DFT results

Calculations on InGa₇Se₅S₃ (P3m1, trigonal) with r²SCAN+D3(BJ) yield a mean atomic volume of 24 Å³/atom.
Calculations on MnPd9Au2 (P4/mmm) with LDA yield a mean atomic volume of 14 Å³/atom.